{"formula": "Sc-Rh-Ga compound Sc3RhGa2", "sg": "P4/mmm, no. 123", "case": "neutral Sc_Rh center, 24-atom cell", "xc": "SOGGA", "DOS near EF (about ±0.4 eV) [states/eV per atom]": 0.694}